Compound, Symmetry, Method, Result
Y5PtCu4, #123, DFT (r2SCAN), wavelength of the dip in reflectivity 410 nm; reflectance at the dip minimum 29 %
RaLa2Br8, #12, r2SCAN+rVV10, distance between the nearest lanthanum and bromine atoms 3.05 Å; distance between the nearest radium and bromine atoms 3.36 Å